Calculated properties

Mn<sub>6</sub>AlBSb (#174) was studied in PET-OMat-S (machine-learned potential), where its average volume per atom equals 13 Å3/atom.
GaCN<sub>2</sub> (#194) was studied in PET-OMat-S (machine-learned potential), where its average volume per atom equals 12 Å3/atom.
Within DFT-PBEsol, ScAlN<sub>2</sub> (#141) (ε<sub>biax</sub> = -0.8% in the (001) plane) is found to have an average volume per atom of 10 Å3/atom.
SiWO<sub>5</sub> (#107) (at p = 3 GPa) was studied in PBE+SOC, where its average volume per atom equals 15 Å3/atom.